DFT results

r2SCAN+rVV10 run on TlSrBr2Cl [Cmcm] finished: Tl 6s PDOS per atom integrated over occupied states = 2.0, occupied Tl 6s band center relative to the valence band maximum = -3.04 eV, Tl 6p PDOS per atom integrated over occupied states = 0.8, Br 4p PDOS per atom integrated over occupied states = 5.6, occupied Br 4p band center relative to the valence band maximum = -1.25 eV, Cl 3p PDOS per atom integrated over occupied states = 5.7